{"compound": "KMnHP3O10", "space_group": "C2/c", "method": "r2SCAN+U shifted to the HSE06 gap", "calculated optical absorption onset relative to Eg [eV]": 0.38, "lowest photon energy with direct absorption coefficient α_dir ≥ 10 μm⁻¹ [eV]": 5.21, "α_direct at λ = 589 nm [per μm]": 0.00, "maximum theoretical PV efficiency for a 0.5-micrometer-thick absorber (direct absorption only) [%]": 4.2}
{"compound": "LaAg3F12", "space_group": "R-3c", "method": "r²SCAN", "me* (∥ ab) [m_e]": 21}
{"compound": "HfMnCo4", "space_group": "F-43m", "method": "r²SCAN", "shortest Co–Co distance [Å]": 2.38, "NN Hf–Co separation [Å]": 2.80, "NN Mn–Co separation [Å]": 2.80}
{"compound": "La2Au4InGe3", "space_group": "P-4m2", "method": "r²SCAN", "N(EF) including spin-orbit coupling [per eV per atom]": 0.37}
{"compound": "Ag3Ga8", "space_group": "Pm-3m", "method": "r²SCAN", "mean Bader effective charge QB of Ag [e]": -0.47, "mean Bader effective charge QB of Ga [e]": 0.18}
{"compound": "C5H4AgF3N2O3S", "space_group": "C2/c", "method": "r2SCAN+rVV10", "B0 [GPa]": 15}
{"compound": "YScPt2Ga4", "space_group": "Amm2", "method": "r²SCAN", "free-carrier plasma frequency [eV]": 4.23, "root-mean-square Fermi velocity [×10⁵ m/s]": 5.84, "product of resistivity and mean free path [×10⁻¹⁶ Ω m²]": 17.0, "lowest plasma frequency ωp [eV]": 3.57, "maximum Drude plasma frequency [eV]": 4.97, "resistivity scaling figure of merit ρλ for the best axis [×10⁻¹⁶ Ω m²]": 12.2}
{"compound": "CaLaCrSnO6", "space_group": "Pc", "method": "r2SCAN+U", "density of states effective mass for electrons [m_e]": 1.1, "electron effective density of states (Nc) at 300 K [cm^-3]": 3e+19, "energy of the next same-spin conduction band above the lowest conduction band [eV]": 0.00, "energy distance to the bottom of the conduction band of opposite spin [eV]": 0.64, "hole eff. mass [m_e]": 3.1, "valence-band density-of-states effective mass [m_e]": 3.1}
{"compound": "MoNi6Al", "space_group": "P4/mmm", "method": "r²SCAN", "mean Bader atomic volume of molybdenum [Å³]": 12.6, "mean Bader atomic volume of nickel [Å³]": 12.0, "mean Bader atomic volume of aluminum [Å³]": 5.4}
{"compound": "Y4RhGa12", "space_group": "Im-3m", "method": "r²SCAN", "interband imaginary permittivity ε″ at 0.5 eV": 101, "interband imaginary permittivity ε″ at 0.75 eV": 70, "interband imaginary permittivity ε″ at 1 eV": 36, "interband imaginary permittivity ε″ at 1.25 eV": 42, "interband imaginary permittivity ε″ at 1.5 eV": 37, "interband imaginary permittivity ε″ at 2 eV": 23}
{"compound": "CaB2S4", "space_group": "R-3", "method": "r²SCAN", "energy above the ground-state hull [meV/atom]": 41, "crystal binding energy relative to isolated atoms [eV/atom]": 4.77, "ρ_calc [g/cm^3]": 2.15}
{"compound": "Rb3(B12H12)I", "space_group": "R-3m", "method": "r²SCAN", "hole effective mass in the ab plane [m_e]": 2.6, "hole effective mass along [001] [m_e]": 2.8}
{"compound": "Ag2Cr2TiS6", "space_group": "P-31m", "method": "r²SCAN", "energy separation to the next valence band of the same spin [eV]": 0.00}
{"compound": "La2Ru3RhSi4", "space_group": "P-4m2", "method": "r²SCAN", "ε1 at 633 nm": 5.0, "ε2 at 633 nm": 16}
{"compound": "MgGeSiO5", "space_group": "C2/c", "method": "r²SCAN", "conduction-band effective mass along the bc-plane normal [m_e]": 0.38, "electron effective mass along c [m_e]": 0.40, "electron effective mass along the b axis [m_e]": 0.42}
{"compound": "La2PdGe3", "space_group": "Imm2", "method": "r²SCAN", "ε1 at 633 nm": 5.0, "ε2 at 633 nm": 17}